First-principles data

Task: estimate the PBEsol on HSE06 geometries result for an iron-for-indium substitution (Fe_In) in cubic diindium trioxide (charge +1, spin 2, on the In site with 6 O at a mean 2.19 Å, about C2 symmetry, nucleus: In with 6 O at 2.17 to 2.21 Å, 3.36 Å from the atom with the most spin, mean of 2 alike) (remark: the isotropic part lacks core polarization).
Answer: A_iso(¹¹⁵In) 6.62 MHz and axial component of the ¹¹⁵In hyperfine tensor, (A∥ − a_iso)/2 0.61 MHz